Simulation summary

[r2SCAN] Nb2Os3Sn2 (R3m), uniaxially strained by -2% along [0001]: calculated energy gap = 0.17 eV
[mBEEF] CaH2 (Fm-3m): calculated energy gap = 1.25 eV